According to r²SCAN, a ScFeSi(101) slab (Pnma, No. 62) has a γ_surf of 1.71 J m⁻². According to r²SCAN, a MgZnSnGeN4(100) slab (Pc, No. 7) has a γ_surf of 1.78 J m⁻².